DFT results

optB88-vdW gives Ba3Se2Po(11-20) in No. 164 (film 9.5 angstroms in thickness) an ionisation energy of 4.11 eV. r2SCAN predicts that La2STe2(010) in No. 36 (film 8.8 angstroms in thickness) has an ionisation energy of 4.23 eV. PBEsol gives a V_C^0 center in TlRbC2O6 in No. 148 (supercell size: 30 atoms, reference: pure elements) a formation energy E_f of 5.72 eV. HISS gives the (11-20) surface of MgZn2P2 in P-3m1 (7.8 Å film) a calculated minimum vertical band gap of 1.936 eV. MACE-MPA-0 (machine-learned potential) gives a V_O^0 center (5-fold site) in CuLaO3 in No. 74 (supercell size: 40 atoms, reference: pure elements) a formation energy E_f of 1.40 eV. HSE06 gives Sc3RhCo2 in P4/mmm a spin polarization around the Fermi energy of 10.10 % and a maximum local spin moment of 1.418 μB. MS-PBEl gives a neutral B interstitial in Zr5Rh2Pt in Fmmm (32-atom cell, from the pure elements) (remark: doubtful: it includes the strain energy of another functional's geometry) a formation energy E_f of -0.11 eV. MACE-MPA-0 (machine-learned potential) predicts that a V_Rh^0 center in Al3NiPtRh in No. 99 (supercell size: 24 atoms, reference: pure elements) has a formation energy E_f of 2.06 eV.